Formula	System	Theory	Remark	Formation energy at the electrode's Fermi level (against H2 molecules) [eV]
extra H atom at an interstitial site in an amorphous HfO2 stack between TiN(001) electrodes, O-enriched by 5.2 per nm²	interface 1, 9.9 Å from the electrode's outer plane, in the amorphous HfO2 film, 8.6×10¹³ /cm²	r2SCAN	one site in one model; includes a wider rearrangement of the stack; only one void was searched; not checked against measurements	-0.50